| Compound | Space group | Case | Functional | Remark | Result | experiment |
|---|---|---|---|---|---|---|
| BiSbS3 | P21/m | - | r2SCAN meta-GGA | - | me* 0.22 mₑ | - |
| tetragonal LiAl3(1 0 0) | I4/mmm, No. 139 | 6.1 Å film | GGA-PBE | - | work function Φ 4.09 eV | - |
| rhombohedral WSO6 | R-3, No. 148 | - | GGA-PBE | - | harmonic mean of the directional hole effective masses 2.804 mₑ; Voigt–Reuss–Hill shear modulus 140.4 GPa; Hill-averaged Young's modulus 306.3 GPa; highest Γ-point phonon frequency of the simulation cell 958.5 cm^-1; νH 0.091; longitudinal wave velocity of the polycrystalline aggregate 7.038 km s⁻¹ | - |
| tetragonal Zr2Ir | I4/mcm, No. 140 | - | GGA-PBEsol | - | average DOS within approximately ±0.2 eV of the Fermi level 1.176 states/eV per atom | - |
| orthorhombic Ti2CdPb | Pmmm, No. 47 | Cd-site Al, 1 in 8 | GGA-PBE | - | average DOS within approximately ±0.4 eV of the Fermi level 0.911 states/eV per atom | - |
| rhombohedral PtCoOSe(11-20) | R3m, No. 160 | 9.2 Å film | GGA-PBEsol | - | surface energy γ 0.68 J m⁻² | - |
| orthorhombic ordered Ta0.25Nb0.75O2 | Cmmm, No. 65 | - | GGA-PBEsol | - | mean atomic volume 11.7 Å3/atom | - |
| rhombohedral InAlTe3(0001) | R-3, No. 148 | 6.5 Å film | PBE+D3(BJ) | - | calculated direct band gap 0.674 eV | - |
| orthorhombic ordered K2Na2OI0.5Cl1.5 | Amm2, No. 38 | - | GGA-PBEsol | doubtful: it relaxed to a cell whose proportions differ from the given one's by over 8% | E_f -1.46 eV atom⁻¹ | - |
| 2H-MoSSe | P63mc, No. 186 | neutral Se-on-S antisite, 24-atom cell, from the pure elements | DFT-LDA | doubtful: it includes the strain energy of another functional's geometry | E_form 0.58 eV | - |
| GaAl2P3 | Cc | (010) surface, 5.8 Å film | optB88-vdW | - | E_vac − E_CBM 5.08 eV | - |
| monoclinic BeGeAsP | Pm, No. 6 | neutral vacant P site (next to 3 Be and 1 Ge), 32-atom cell, from the pure elements | GGA-PBEsol | doubtful: it includes the strain energy of another functional's geometry | E_form 1.98 eV | - |
| monoclinic Li2CrO3 | C2/c, No. 15 | - | MACE-MPA-0 (machine-learned potential) | - | mean atomic volume 10.5 Å3/atom | - |
| orthorhombic PtSi | - | Pt-site Pd, 1 in 16 | r2SCAN meta-GGA | - | average DOS within approximately ±0.4 eV of the Fermi level 0.241 states/eV per atom | - |
| rhombohedral Sb(11-20) | - | 13.0 Å film | GGA-PBEsol | - | work function Φ 4.32 eV | Sb (rhombohedral, R-3m): work function = 4.6 eV |
| rock-salt ZnO | Fm-3m, No. 225 | - | HSE06@PBE | - | calculated direct band gap 3.848 eV | ZnO (P63mc): band gap = 3.2 eV (bulk) |
| rhombohedral K3Zn2HgSb3 | R32, No. 155 | - | revPBE+D3(BJ) | - | mean atomic volume 31.8 Å3/atom | - |
| orthorhombic Nb2VSi6 | C222, No. 21 | - | GGA-PBEsol | - | bulk modulus K 186 GPa | - |
| cubic Cs2SiF6(1 1 0) | Fm-3m, No. 225 | 6.3 Å film | DFT-LDA | - | E_vac − E_CBM 1.51 eV | - |
| WMoS4 | P-6m2 | V substituting for W, 1 in 4 | r²SCAN+D3(BJ) | - | cell length a 3.176 Å; unit-cell parameter c 12.17 Å; mean dopant–neighbour distance over the 6 closest atoms 2.353 Å; change in average atomic volume -1.125 % | - |
| Fe | Fm-3m | (001) surface, 6.8 Å film | r2SCAN meta-GGA | doubtful | average DOS within approximately ±0.2 eV of the Fermi level 1.880 states/eV per atom | - |
| TaTi2Se6 | C2/m | - | rVV10 | - | E_f -0.97 eV atom⁻¹ | - |
| CSi3 | Pm | - | GGA-PBEsol | - | cell length a 6.114 Å; unit-cell parameter b 3.315 Å; unit-cell parameter c 8.683 Å | - |
| cotunnite-type ThS2(0 0 1) | - | 12.8 Å film | PBE0 | - | calculated band gap 3.09 eV | - |